crystal & space group & system & functional & mean isomer shift δ with respect to CaSnO$_3$ or SnO$_2$ [mm/s] \\
\hline
SrPtSn$_2$ & No. 11 & 119Sn Mössbauer spectrum & r²SCAN & 1.84 \\
Sr$_2$Pt$_3$Sn$_4$Ge & No. 115 & 119Sn Mössbauer spectrum & r²SCAN & 1.79 \\
Sc2PtSn2 & C2/m & 119Sn Mössbauer spectrum & r²SCAN & 1.73 \\
Hf5Zr5Sn6 & Amm2 & 119Sn Mössbauer spectrum & r²SCAN & 1.62 \\
Pd$_2$InSn$_2$ & No. 59 & 119Sn Mössbauer spectrum & r²SCAN & 2.05 \\
Na$_4$Sn$_3$S$_8$ & No. 15 & 119Sn Mössbauer spectrum & r²SCAN & 1.25 \\
La$_2$Ni$_4$InSn$_3$ & No. 115 & 119Sn Mössbauer spectrum & r²SCAN & 1.69 \\
Sn$_2$W$_3$Cl$_{14}$ & No. 1 & 119Sn Mössbauer spectrum & r2SCAN+rVV10 & 3.78 \\
Sn3Sb2Te & Fddd & 119Sn Mössbauer spectrum & r2SCAN+rVV10 & 2.74 \\
InSn5 & P-1 & 119Sn Mössbauer spectrum & r²SCAN & 2.55 \\
Ca$_2$MgRh$_2$Sn$_3$ & No. 8 & 119Sn Mössbauer spectrum & r²SCAN & 1.79 \\
LaSn$_2$Bi$_2$ & No. 63 & 119Sn Mössbauer spectrum & r2SCAN+rVV10 & 2.81 \\
Sc$_3$Pt$_4$Sn$_4$ & No. 71 & 119Sn Mössbauer spectrum & r²SCAN & 1.51 \\
CaIr$_4$Sn$_6$ & No. 121 & 119Sn Mössbauer spectrum & r²SCAN & 1.75 \\
SrCu$_6$Sn$_6$ & No. 71 & 119Sn Mössbauer spectrum & r²SCAN & 2.22 \\
Sn$_2$TeSe$_3$ & No. 6 & 119Sn Mössbauer spectrum & r2SCAN+rVV10 & 1.47 \\